Within PET-MAD-S 1.6 (machine-learned potential), CrTiNa2O6 (P4/mmm) (remark: without LO-TO splitting) is found to have an ω_max(Γ) of 743 cm-1.
Within DFT (PBE), ordered CdSe0.2Te0.8 (R3m) is found to have a B_0 of 37 GPa.
Within DFT (PBEsol), ordered Cd0.5Zn0.5Se (P3m1) (cell parameters taken from CdZnS2) (remark: without LO-TO splitting) is found to have an ω_max(Γ) of 263 cm-1.
Sn2WZrSe4S4 (C2/m) (+1.5% (100) biaxial strain) was studied in r2SCAN meta-GGA, where its strain energy E_s equals 2.232 meV per atom and its average in-plane stress (tensile positive) equals 0.998 GPa.